[r2SCAN meta-GGA] 4H-SiC (P63mc) with Sb on 6.25% of the C sites (3.0×10²¹ cm⁻³), periodic array of neutral dopants, site beside 4 Si (hexagonal), at the undoped r2SCAN lattice, site symmetry 3m (remark: not checked against measurements; another form is close in energy, and other methods may prefer it): average first-shell distance around antimony = 2.290 Å, minimum nearest-neighbor bond length d_min of Sb = 2.284 Å, largest distance from Sb to a nearest neighbor = 2.307 Å, Sb offset from the regular lattice position = 0.04 Å, total magnetic moment per dopant = 0.70 μB, average nearest-neighbor distance of the replaced atom in the undoped crystal = 1.886 Å
[HSE06 (partly with r²SCAN force constants) + T-matrix and Boltzmann transport] ZnInGaO4 [R3m], Na atom occupying a Zn lattice site, ordered model, charge -1, no free-carrier scattering, 1e20 defects/cm³ (remark: the same calculation in r2SCAN missed its lab check on dopants that give free carriers; the defect's scattering is probably a little low; the change in the bonds probably reaches beyond the atoms calculated; the real, disordered material conducts heat much less well): ⟨τ_ph-def⁻¹⟩ at 0.5 THz (IFC perturbation only) = 0.011 ns⁻¹, ⟨τ_ph-def⁻¹⟩ at 1 THz (IFC perturbation only) = 0.16 ns⁻¹, ⟨τ_ph-def⁻¹⟩ at 1.5 THz (IFC perturbation only) = 1.0 ns⁻¹, ⟨τ_ph-def⁻¹⟩ at 2 THz (IFC perturbation only) = 3.4 ns⁻¹, ⟨τ_ph-def⁻¹⟩ at 3 THz (IFC perturbation only) = 38 ns⁻¹, ⟨τ_ph-def⁻¹⟩ at 4 THz (IFC perturbation only) = 31 ns⁻¹
[DFT (PBEsol)] Cu [Fm-3m], Si solute atom at the (111) surface, unreconstructed, with the A step (close-packed, with a square microfacet), on the vicinal (557) surface with terraces 12.4 Å wide, one Si per 7.6 Å of step, with Si as an adatom on the terrace, in an fcc hollow (remark: not checked against measurements; on a coarse k-mesh): relative energy ΔE with respect to the preferred terrace adatom site = 0.00 eV
[PBE0-D3(BJ)/SMD//B3LYP-D4] the aqueous cleavage of the Si-O bond of SiF2-O in the ring SiF2O(SiH2O)4 (a cluster model of SiO2) by HF with H3O⁺, 3 further explicit waters, etchant at 1 mol/L, its parts already together, associative path (remark: this method missed its lab check): effective activation Gibbs energy at 25 °C (maximum rise above the lowest preceding minimum, reactants included) = 55.4 kJ/mol, per-bond log10 TST rate (rate in s⁻¹) for 1 M preassociated etchant at T = 25 °C = 3.1
[ωB97M-V with measured sublimation enthalpies and rev-vdW-DF2's formation energy of the solid] reaction Pt(CH3)2(CO)2(g) + 2 SiH3Cl(g) → PtSi(s) + SiCl2(g) + 2 CO(g) + 3 H2(g) + 2 CH3(g) (remark: this method missed its lab check): ΔH(298 K) of reaction = 2.73 eV
[r²SCAN with HSE06 band edges] α-Al2O3 [R-3c], Bi atom occupying an Al lattice site: ZPL energy for electron capture by the +1 charge state = 5.23 eV, lattice relaxation energy for electron capture by the +1 charge state = 1.15 eV, mean phonon energy ħω for electron capture at q = +1 = 94 meV, Huang–Rhys factor S (lower bound, electron capture, q = +1) = 12.2, classical NMP barrier (e⁻ capture, initial charge state +1) = 3.64 eV, emission FWHM at 300 K for electron capture in charge state +1 = 0.79 eV
[rev-vdW-DF2] Me-amd adsorbed on Ru/Si-terminated CsCl-type RuSi(110), Me-amd: N,N'-dimethylacetamidinate: shortest N–Ru bond length between adsorbate and surface = 2.11 Å, longest C–N bond in the adsorbed species = 1.47 Å, length of the C–C bond in the adsorbed state = 1.52 Å
[TASK on r²SCAN geometries] crystalline silicon (Fd-3m) with 7.7×10²⁰ cm⁻³ of tellurium impurities occupying 1.56% of the lattice sites, periodic array of neutral dopants, at the undoped r2SCAN lattice, no spin-orbit coupling (remark: not checked against measurements): Fermi level relative to the conduction band minimum of the undoped host at the same electron concentration with a jellium background = 0.363 eV
[PBEsol ΔSCF on r²SCAN+rVV10 geometries] bare Mo(110), C atom (in C6H6N; bonded to N and 2 C, and to Mo of the surface) of the adsorbed product of the step aniline → NHPh* + H* (aniline dissociates at a bond to H), coverage 0.89 per nm² (remark: not checked against measurements; the product may have lower forms): core-level C 1s binding-energy shift (relative to C bonded to N and 2 C in gaseous aniline, after adding the adsorbate-free surface's work function) = -1.34 eV
[r²SCAN+rVV10] BF3(ads) on bare β-phase Ga2O3(010), coverage 0.73 per nm², intact (remark: the surface is metastable, as it has a lower form): shortest bond from adsorbate F to surface Ga = 1.97 Å, shortest bond from adsorbate B to surface O = 1.44 Å, largest-magnitude change in B-F bond length on adsorption (signed) = 0.211 Å
[rev-vdW-DF2] adsorbed Ta(NH)F2 on ε-TaN(10-11) (N termination): adsorbate N–H bond length = 1.03 Å
[HISS] V_O + Se near the interface of a-SiO2 on a-InGaZnO4 (model 2), 1.2 Å into the amorphous InGaZnO4 from interface 1 (remark: one site in one model; not checked against measurements): binding energy with respect to atomic Se (positive = exothermic binding), q = 0 → 0 = 3.99 eV, E_b(Se) at E_F = E_C of a-InGaZnO4 (vs. free Se atom, E_b > 0 means bound) = 3.99 eV
[DD-PBE0] chlorine incorporated in place of oxygen in an amorphous In-Ga-O network (In-to-Ga ratio of 1 to 2), at an O site originally bonded to Ga at 1.83 Å, In at 2.06 Å, In at 2.15 Å (remark: a learned potential made the glass; not checked against measurements; one site in one model): transition level (+/−) below E_c = 0.08 eV
[r²SCAN + Landauer transport] fcc Rh(111) / D022 Al3Nb(112) junction, listed from the bottom up, matched at 13:3 surface cells, strained by up to 2.4%, each crystal's close-packed rows turned from the last one's by 21° (remark: this method missed its lab check on sharp joins of pure metals; an idealized interface; sensitive to the cell, as the crystal has few channels; it has moments that may be an artifact): specific resistance (resistance × area) = 9.29 fΩ m², mean reflection coefficient for electrons arriving from the bottom Rh layer = 96.9 %, average reflection probability of electrons arriving from the overlying Al3Nb = 28.7 %, Landauer conductance per unit area = 0.06761 ×10¹⁵ S/m²
[HSE06 hybrid DFT] A-type La2O3, Se atom occupying an O lattice site, on the 1a site with 6 La + 6 O neighbours at a mean 2.94 Å (remark: this charge state isn't settled): nearest-neighbor Se-O distance (charge state +6) = 1.70 Å, Se off-site displacement, q = +6 = 0.13 Å, nearest-neighbor Se-O distance (charge state +2) = 1.85 Å, Se off-site displacement, q = +2 = 0.03 Å, nearest-neighbor Se-La distance (charge state 0) = 2.90 Å, Se off-site displacement, q = 0 = 0.00 Å
[PW6B95-D3(BJ)//ωB97X-D3(BJ)] gas-phase Al(CH3)2Cl···BH3 adduct formed prior to ligand exchange to AlH(CH3)Cl and BH2CH3, singlet (remark: not checked against measurements): enthalpy minus the summed enthalpies of the isolated reactants, all at 298 K = -90.7 kJ/mol